We ran r2SCAN+D4 on Al2TaS6 in P-31m and found that its mass density is 4.06 g/cm^3, its signed distance to the hull of all other phases (positive above) is 156 meV per atom and its density of states at the Fermi level is 0.45 per eV per atom. We ran DFT (r2SCAN) on Zn3Ga3O8 in R-3m and found that its elastic shear modulus is 73 GPa and its Young's modulus of elasticity is 194 GPa. When HfWC2 in R-3m is calculated with DFT (r2SCAN), the mass density is 14.25 g/cm^3, the signed distance to the hull of all other phases (positive above) is 129 meV per atom, the atomization energy per atom is 7.89 eV per atom and the density of states at the Fermi level is 0.26 per eV per atom. We ran DFT (r2SCAN) on BaSc2HfInCO in P4/nmm and found that its V/N is 21 Å³/atom. When Cu4MgBeSi2Te8 in P-4 is calculated with r2SCAN+rVV10, the mass density is 5.43 g/cm^3, the signed distance to the hull of all other phases (positive above) is 30 meV per atom and the atomization energy per atom is 3.48 eV per atom. We ran DFT (r2SCAN) on Rh2GeSi in Pmc21 and found that its bulk modulus B0 is 190 GPa. When the (10-12) surface of Mg2CdO3 in P-3m1 is calculated with DFT (r2SCAN), the surface energy is 0.9 J m-2. We ran r2SCAN+rVV10 on the (001) face of Sr4AcAsSe4 in P4/nmm and found that its surface energy is 0.5 J m-2.